DFT results

formula, system, functional, remark, segregation energy relative to a substitutional site in bulk Ir (negative = favorable segregation) [eV]
oxygen at the Σ3 (112)[11̄0] symmetric tilt grain boundary in fcc iridium, "most stable interstitial site, solute coverage of 1 atom per 0.72 nm²", DFT (r2SCAN), this method missed its lab check, -0.66